First-principles data

We ran r²SCAN+U on W2O3 (R-3c) and found that its net spin moment is 0.00 μB per atom.
When Na$_{2}$NiO$_{4}$Pb (C2/m, No. 12) is calculated with r²SCAN+U (remark: the magnetic order is undecided), the net spin moment is 0.00 μB per atom.
When Be$_{4}$P$_{2}$Se$_{3}$Si$_{3}$ (P$\bar{4}$m2, No. 115) is calculated with DFT (r2SCAN), the net spin moment is 0.00 μB per atom.
We ran DFT (r2SCAN) on OSn$_{3}$Th$_{5}$ (P6$_{3}$/mcm, No. 193) and found that its net spin moment is 0.00 μB per atom.